Computed values

Calculations on CH<sub>2</sub>NC on the mixed aluminum/rhodium-terminated RhAl (110) surface with rev-vdW-DF2 yield a net Bader charge on the adsorbate of -0.53 e, a work function change on adsorption (one adsorbate per 1.01 nm²) of -0.27 eV and a highest harmonic wavenumber of the adsorbate of 3017 cm-1. Calculations on the reaction N-H* + MoCp2H2 → N-MoH(C5H5)2* + H2 (MoCp2H2 = bis(cyclopentadienyl)dihydridomolybdenum) at a full inhibitor layer of acetylacetone (enol) (bound by Hacac + NH2* → C5H7O2* + NH3; 3.4 per nm²) on a-Si<sub>3</sub>N<sub>4</sub> with an areal density of 4.3 per nm² for NH<sub>2</sub> and 4.3 per nm² for NH (1.16 nm² cell, gas at 10 Pa) with transition-state theory on HSE06-D3(BJ)//r2SCAN+rVV10 (remark: not checked against measurements; from a constrained structure, not a true saddle; its edge-sharing tetrahedra may be unusually reactive; its electronic state is in doubt; one patch of a glass that a learned potential made; the final products' energy is unknown; the slab has a lower form; with estimated vibrations) yield a log10 of the net rate per site in s⁻¹, ignoring competing reactions (150 °C) of -73.0, a log10 of the net rate per site in s⁻¹, ignoring competing reactions (250 °C) of -59.4 and a log10 of the net rate per site in s⁻¹, ignoring competing reactions (350 °C) of -50.1. With harmonic transition-state theory on optB88-vdW//rev-vdW-DF2, we obtain for SiI<sub>2</sub>OH* → SiIOH* + I* on the Si-terminated Mo<sub>3</sub>Si(110) surface (remark: the same calculation in rev-vdW-DF2 missed its lab check on barriers) a log10 of the forward rate constant in s⁻¹ (200 °C) of 10.6, a log10 of the forward rate constant in s⁻¹ (300 °C) of 10.9, a log10 of the forward rate constant in s⁻¹ (400 °C) of 11.1 and a log10 of the backward rate constant in s⁻¹ (300 °C, per site at unit coverages) of 11.9. Calculations on a pair of neutral Si and Ir atoms in vacuum (lowest electronic state found, spin-unrestricted) with scalar-relativistic LDA (remark: unlike r2SCAN's) yield a net number of unpaired spins (0.9 Å apart) of 1. Calculations on a S substitutional on O in indium gallium zinc oxide in R3m, No. 160 (ordered model, (1 Ga + 3 Zn)-coordinated O site, neutral, 1e20 defects/cm³) with r2SCAN + T-matrix and Boltzmann transport (remark: this method missed its lab check; the real, disordered material conducts heat much less well) yield a mean phonon-defect scattering rate (0.5 THz) of 0.0047 ns⁻¹, a mean phonon-defect scattering rate (1 THz) of 0.092 ns⁻¹, a mean phonon-defect scattering rate (1.5 THz) of 0.79 ns⁻¹, a mean phonon-defect scattering rate (2 THz) of 7.3 ns⁻¹, a mean phonon-defect scattering rate (3 THz) of 51 ns⁻¹ and a mean phonon-defect scattering rate (4 THz) of 40 ns⁻¹. With hybrid DFT (HSE06), we obtain for Na at an interstitial site in diamond cubic silicon in Fd-3m, No. 227 (charge +1) (remark: its small supercell probably lowers the symmetry) an on-site force constant of Na (in any direction) of 8.7 eV/Å². With PW6B95-D3(BJ)//ωB97X-D3(BJ), we obtain for the gas-phase reaction Hf(CH3O)(MeCp)2(CH3) + cyclo[CH2SiH2CH2SiH2] → Hf(CH2SiH2CH2SiH2CH3)(CH3O)(MeCp)2 (second reactant: a molecular model of a carbosilane ring of two Si; surface modeled: a low-k organosilicate) (remark: not checked against measurements; another of the model's groups binds in the highest saddle, which may lie too low) an activation enthalpy at 298 K (from separated reactants, singlet path) of 149.5 kJ/mol. Calculations on W on Ti's site in TiSi2 in Fddd (rich limits set by the pure elements or spontaneous vacancies, ignoring other compounds) with PBEsol on r2SCAN geometries (remark: not checked against measurements) yield a solution energy (Ti-rich, W from bulk W) of 0.52 eV and a solution energy (Si-rich, W from bulk W) of -1.49 eV. Calculations on a short-circuited Pt(001)/PbTiO<sub>3</sub>(001)/Pt(001) capacitor with a tetragonal P4mm film (17 cation planes thick, ending in TiO2, fcc Pt strained to fit the film, abrupt single-domain model, with Zr in place of all the outermost cations at its top interface, polarized away from the top interface) with PBEsol with a finer k-mesh on r2SCAN+rVV10 geometries (remark: the same calculation in HSE06 missed its lab check) yield an electron barrier (interface that the polarization points away from) of 0.40 eV, an electron barrier (interface that the polarization points toward) of 0.35 eV, a hole barrier (interface that the polarization points away from) of 1.30 eV and a hole barrier (interface that the polarization points toward) of 1.35 eV. With LAK ΔSCF on r2SCAN geometries, we obtain for an O atom (neighbours Ga at 1.83 Å (which has 4 O), Ga at 1.84 Å (5 O), Zn at 1.98 Å (4 O); 3.17 Å from the defect) at an O vacancy holding one H (charge +1; as H on metal; the missing O was bonded to 1 In and 2 Ga; nearest metals Ga at 1.8 Å, In at 2.1 Å, Ga at 2.8 Å, Ga at 3.2 Å and Ga at 3.2 Å) in amorphous multicomponent oxide with In, Ga and Zn cations in a mole ratio of 1:3:2 (remark: not checked against measurements; a learned potential made the glass; without the cell's charged background, about 0.2 eV higher per unit of positive charge) a core-level O 1s binding-energy shift (relative to its element's mean in the defect-free film) of 0.23 eV. Calculations on the reaction SiMe2(nBu)(NMe2) → SiMe2(nBu)* + NMe2* (SiMe2(nBu)(NMe2) = butyl(dimethylamino)dimethylsilane) on bare TiN(100) (1.16 nm² cell) with optB88-vdW//r2SCAN+rVV10 (remark: not checked against measurements) yield a reaction energy (from the separated reactants to the adsorbed products, with the surface annealed) of -0.50 eV. Calculations on NbF<sub>3</sub> adsorbate on NbSi<sub>2</sub>(10-12), Si-terminated with RPBE//rev-vdW-DF2 (remark: the same calculation in rev-vdW-DF2 missed its lab check; the surface itself rearranges; some starts fell apart, so it may be short-lived) yield an adsorption energy (negative if bound) of -2.40 eV and a formation energy (against Nb(s), HF(g) and H2(g)) of -3.18 eV. With a collision-limit estimate on CCSD(T)//PBE0-D3(BJ), we obtain for the gas-phase reaction SeMe(nPr) → SeMe + nPr (remark: not checked against measurements) a log10 of an upper bound on the high-pressure rate constant in s⁻¹ (200 °C) of -9.7, a log10 of an upper bound on the high-pressure rate constant in s⁻¹ (300 °C) of -4.6 and a log10 of an upper bound on the high-pressure rate constant in s⁻¹ (400 °C) of -1.1. With r2SCAN+rVV10, we obtain for a surface Zn atom (bonded to 3 O, and to Cl of the adsorbate; level with the adsorbate-free surface's top heavy atom; one of 4 alike) beside the adsorbed product of the step HfCl4 → HfCl3* + Cl* on bare wurtzite ZnO(10-10) (coverage 0.75 per nm²) (remark: the product may have lower forms) a shortest bond length Zn-O of 1.85 Å, a longest bond length Zn-O of 2.03 Å and a bond length Zn-Cl (to the adsorbate) of 2.38 Å. With B2GP-PLYP-D3(BJ)//ωB97X-D3(BJ), we obtain for the gas-phase dissociation Zn(OEt) → Zn + OEt (remark: not checked against measurements; a structure keeps a stray imaginary mode) a bond dissociation energy at 0 K of 1.21 eV. With r2SCAN+rVV10//rev-vdW-DF2, we obtain for the dissociation step *CH<sub>3</sub>OH → *CH<sub>3</sub> + *OH on the (111) facet of Ir (remark: not checked against measurements) a reaction energy (each species adsorbed separately) of -0.10 eV. With optB88-vdW//rev-vdW-DF2, we obtain for the decomposition of H<sub>2</sub>O* to OH* + H* over Mo(110) in the presence of coadsorbed cyclopentadienyl (Cp) at 2.3 nm⁻² (1.75 nm² cell) (remark: the same calculation in rev-vdW-DF2 missed its lab check on clean surfaces' barriers; the clean surface's cell may differ in width) an energy of the transition state less that on the clean surface, both relative to the gas of 0.02 eV. Calculations on the gas-phase electron-impact dissociative ionization e + GeH<sub>3</sub>(SiH<sub>3</sub>) → GeH<sub>2</sub>(SiH<sub>3</sub>)⁺ + H + 2e with r2SCAN-D4//ωB97X-D3(BJ) (remark: not checked against measurements) yield a thermochemical threshold energy at 0 K of 11.01 eV. Calculations on the reaction Ti(N(CH3)2)2Cl2* → Ti(N(CH3)2)Cl2* + N(CH3)2* on Al-terminated γ-TiAl(110) with rev-vdW-DF2 yield a Ti-N distance in the transition state (breaking bond) of 3.49 Å, a magnitude of the transition state's imaginary frequency (rigid slab) of 102 cm-1, a net Bader charge on the adsorbate in the transition state of -1.78 e and a zero-point correction to the forward barrier of -0.06 eV. With ωB97M-V/SMD//B3LYP-D4, we obtain for the first transition state in the aqueous cleavage of the Y-O bond of Y(OH)2(H2O)-OY(OH)2(H2O) (a cluster model of Y2O3) by F⁻ (3 further explicit waters, etchant at 1 mol/L, a path on which the metal first binds the new group; at this point: Y-F forms) a Y-O Wiberg bond order (bond to the leaving group) of 0.44, an intrinsic atomic orbital charge on the central Y of 1.36 e, an intrinsic atomic orbital charge on the leaving O of -0.84 e and a Y-F Wiberg bond order (forming bond) of 0.13. Calculations on gaseous GaMe2(dmae) (name: (2-dimethylaminoethoxo)dimethylgallium) with ωB97M-V without VV10//ωB97X-D3(BJ) yield a dipole moment of 4.80 D. Calculations on a pair of neutral Mg and Sc atoms in vacuum (lowest electronic state found, the interaction energy over the bare nuclei's repulsion) with scalar-relativistic r2SCAN (remark: not checked against measurements) yield a screening function (1.6 Å apart) of 0.00348, a screening function (1.8 Å apart) of 0.00213, a screening function (2 Å apart) of 0.00122, a screening function (2.2 Å apart) of 0.000586, a screening function (2.4 Å apart) of 0.000165 and a screening function (2.6 Å apart) of -8.28e-05. With scalar-relativistic r2SCAN, we obtain for an isolated pair of neutral Cr and Co atoms (lowest electronic state found) an energy of the next electron configuration found above the lowest (0.8 Å apart) of 0.03 eV, an energy of the next electron configuration found above the lowest (0.9 Å apart) of 0.29 eV, an energy of the next electron configuration found above the lowest (1 Å apart) of 0.12 eV, an energy of the next electron configuration found above the lowest (1.1 Å apart) of 0.09 eV, an energy of the next electron configuration found above the lowest (1.2 Å apart) of 0.28 eV and an energy of the next electron configuration found above the lowest (1.3 Å apart) of 0.30 eV. Calculations on an O vacancy in amorphous Ga-Zn oxide (Ga:Zn = 5:1) (mean over 7 sites with 2 Ga + 1 Zn around the O site) with hybrid DFT (HSE06) (remark: a learned potential made the glass; not checked against measurements) yield a lowest single-hop barrier (charge +2, the vacancy moves) of 0.86 eV.